{"compound": "ferroelectric LiTaO3", "space_group": "R3c, #161", "system": "Ta-site Pd (PdTa)", "method": "DD-RSH-CAM", "remark": "less sure for a partly filled d or f shell; the carriers may be the host's own; a charge may not be stable", "transition level above valence band (+3/+2) [eV]": 1.54, "transition level below conduction band (+3/+2) [eV]": 5.00}
{"compound": "amorphous In-Zn oxide (In:Zn = 1:5)", "system": "O atom (bonded to 1 In and 3 Zn at 1.96 to 2.25 Å), defect-free, quenched sample 3", "method": "r2SCAN with semicore states", "remark": "such values missed their lab check; a learned potential made the glass", "quadrupole coupling C_Q of ¹⁷O [MHz]": 2.19}
{"compound": "a-In–Ga–Zn–O with cation ratio In:Ga:Zn = 2:1:2", "system": "In atom (bonded to 6 O; 3.91 Å from the defect) at an O vacancy holding two H (charge 0; as two H on metals; the missing O was bonded to 2 In and 1 Zn; nearest metals Zn at 2.0 Å, In at 2.1 Å, Zn at 2.9 Å, In at 3.1 Å and Zn at 3.4 Å)", "method": "LAK on r2SCAN geometries", "remark": "such values missed their lab check, which had only other elements; a learned potential made the glass; includes a lasting rearrangement of the glass", "quadrupole coupling C_Q of ¹¹⁵In [MHz]": 333}
{"compound": "SiC", "space_group": "F-43m, #216", "system": "V_Si at the C core of the Lomer edge dislocation, Burgers vector 1/2⟨110⟩, line along ⟨110⟩, glide plane (001), core structure: 5/7 ring, one defect per 12.3 Å of line", "method": "HSE06 on r2SCAN geometries", "remark": "the same calculation in r2SCAN missed its lab check in Si; the crystal between the cell's cores is strongly sheared; a neighbour fills the vacancy at the core or in the bulk", "binding energy to the dislocation (positive if they attract, Fermi level at mid-gap, charge +1 at the core and +2 in the bulk) [eV]": 2.60, "binding energy to the dislocation (positive if they attract, charge +2) [eV]": 1.81, "binding energy to the dislocation (positive if they attract, charge +1) [eV]": 2.92}
{"compound": "solid Cu2O", "space_group": "Pn-3m", "system": "etch reaction 1/2 Cu2O(s) + HCl(g) + PMe3(g) → CuCl(PMe3)(g) + 0.5 H2O(g)", "method": "HSE06-D3(BJ)//r2SCAN+rVV10", "remark": "only r2SCAN+rVV10 has a lab check's verdict", "overall reaction energy per atom removed [eV]": -0.76}
{"compound": "ZrB2", "space_group": "P6/mmm, #191", "system": "antimony impurity atoms dissolved, element-rich limits at μ_i = μ_i(pure element) or where a vacancy formation energy reaches zero, other compounds neglected", "method": "optB86b-vdW on r2SCAN geometries", "remark": "not checked against measurements; may not be converged with the cell's size; this route is in doubt", "equilibrium activation energy of diffusion as an interstitial, from its most stable site (Zr-rich) [eV]": 9.93, "equilibrium activation energy of diffusion as an interstitial, from its most stable site (B-rich) [eV]": 11.54}
{"compound": "CH3CHCH2* → CH2CHCH2* + H* on Ir(211) precovered with 7.3 CO/nm²", "system": "supercell area of 1.09 nm²", "method": "r2SCAN+rVV10//rev-vdW-DF2", "remark": "not checked against measurements; the layer rearranges into a higher form than its reference, and a lower one may exist; the layer rearranges into a lower form than its reference; the layer has a lower arrangement that the search missed", "reaction energy (each species adsorbed separately) [eV]": -0.40}
{"compound": "aqueous [Hg(C3H2O4)2(H2O)]²⁻ ion", "system": "distorted seesaw, singlet, ligand bound by 3 carboxyl O; ligand, in any protonation state: malonate", "method": "ωB97M-V/SMD//B3LYP-D4 with no outer waters", "lowest Wiberg bond order from Hg to the ligand's carboxyl O": 0.09, "highest Wiberg bond order from Hg to the ligand's carboxyl O": 0.32, "Wiberg bond order from Hg to water": 0.05}
{"compound": "Cu(P(CH3)3) adsorbed on Al/Cu-terminated θ-CuAl2(101)", "method": "RPBE//rev-vdW-DF2", "remark": "the same calculation in rev-vdW-DF2 missed its lab check", "formation energy (against Cu(s), CH4(g), PH3(g) and H2(g)) [eV]": 0.83}
{"compound": "the aqueous equilibrium [TeO(OH)2(H2O)] + C6H6O2 ⇌ [Te(C6H4O2)(OH)2] + 2 H2O", "system": "ligand, in any protonation state: catecholate", "method": "PBE0-D3(BJ)/SMD//B3LYP-D4 with no outer waters", "remark": "not checked against measurements, and ωB97M-V/SMD's mean absolute error on binding constants is 9.3 log units", "log10 of the equilibrium constant at 25 °C": 4.9}
{"compound": "amorphous In-Ga-O with In:Ga = 1:5", "system": "O atom (bonded to 1 In and 2 Ga; 3.97 Å from the defect) at an O vacancy (charge +2; the missing O was bonded to 3 Ga; nearest metals Ga at 2.2 Å, Ga at 2.3 Å, Ga at 2.3 Å, Ga at 3.4 Å and In at 3.4 Å)", "method": "HSE06 on r2SCAN geometries", "remark": "such values missed their lab check; a learned potential made the glass", "quadrupole coupling C_Q of ¹⁷O [MHz]": 5.49}
{"compound": "bare Ta(110)", "system": "Cl atom (in AlCl2; bonded to Al) of the adsorbed product of the step AlCl3 → AlCl2* + Cl*, coverage 0.81 per nm²", "method": "r2SCAN ΔSCF on r2SCAN+rVV10 geometries", "remark": "its lab check passed, but had no case like this; the product may have lower forms; a charge-transfer final state, so the main line may lie higher", "core-level Cl 2p3/2 binding energy (from the Fermi level, calibrated to one measured line) [eV]": 198.74}
{"compound": "a free-standing (011) film of 8 cation layers cut from polar orthorhombic (Pca21) Hf0.5Zr0.5O2", "system": "polar axis c, Hf and Zr in alternate planes, with 1 × (3 O replaced by 2 N) on each face per 37 Å² cell", "method": "HSE06 on r2SCAN+rVV10 geometries", "remark": "not checked against measurements; the bare film is only metastable", "change in ionisation energy from the bare film (from the bulk band edge, mean of both faces) [eV]": 0.46}
{"compound": "adsorbed SiI2 on the silicon-terminated (210) surface of HfSi (indexed with b < c < a)", "method": "rev-vdW-DF2", "remark": "this method missed its lab check", "adsorption energy (negative if bound) [eV]": -3.20, "formation energy (against HI(g), SiH4(g) and H2(g)) [eV]": -3.29}
{"compound": "amorphous Ga-Zn oxide (Ga:Zn = 2:1)", "system": "O atom (neighbours Ga at 1.85 Å (which has 4 O), Ga at 1.85 Å (4 O), Zn at 2.02 Å (4 O)), defect-free, quenched sample 4", "method": "DFT-r2SCAN", "remark": "not checked against measurements; a learned potential made the glass", "initial-state O 1s binding-energy shift (relative to its element's mean in the defect-free film) [eV]": -0.03}
{"compound": "beta-Ga2O3", "space_group": "C2/m", "system": "Be on Ga's site next to Fe on Ga's site, in its lowest form at each charge", "method": "DFT-r2SCAN", "remark": "not checked against measurements", "relaxation volume (charge -1, Fermi level at the valence band top) [Å³]": -5.2, "relaxation volume (charge -1, Fermi level at the conduction band bottom) [Å³]": -12.5}